Simulation summary

ScMgZr in P4/nmm
functional: DFT-r2SCAN
mean atoms-in-molecules (AIM) charge on Sc: 0.88 e
mean atoms-in-molecules (AIM) charge on Mg: 0.50 e
mean atoms-in-molecules (AIM) charge on Zr: -1.38 e

ZrNbO₄ in #65
functional: DFT-r2SCAN
DOS effective mass md* of the conduction band: 1.1 mₑ
effective density of states in the conduction band at 300 K: 3e+19 per cm³
E(next same-spin CB) − E(lowest CB): 0.13 eV
valence-band hole effective mass: 1.5 mₑ
density of states effective mass of holes: 3.6 mₑ
effective valence band density of states (300 K): 1.7e+20 per cm³